DFT results

## Ta5Sn [Cmmm]
SCAN results
density of states within about 0.2 eV of the Fermi level: 0.687 states/eV per atom

## Sr3Ni2O5 [Cmmm]
r2SCAN results
magnetic moment: 0.0 μB/atom

## MoAu3Te4 [P-43m]
PBEsol results
density of states within about 0.2 eV of the Fermi level: 0.770 states/eV per atom
spin polarisation near the Fermi level: 39.88 %
largest spin moment on one atom: 0.594 μB

## Rb2TeO2F4 [I4/m], -2.25% [100] uniaxial strain, lateral dimensions fixed
SevenNet-0 (machine-learned potential) results
energy relative to the unstrained cell: 0.545 meV/atom
uniaxial stress, positive in tension: -0.376 GPa

## Hf3Pb2 [P4/mbm]
PBEsol results
bulk modulus: 112 GPa

## MnNi4Au [P-1]
PBEsol results
remark: not the ground state
formation energy: 0.0 eV/atom

## Co4CuSe8 [F-43m], biaxial ε_∥ = -0.5%, (111) plane
r2SCAN results
volume: 18 Å³/atom

## Sc8TiP6 [R-3], pressurized to 1.5 GPa
HSE06 results
density of states within about 0.4 eV of the Fermi level: 0.350 states/eV per atom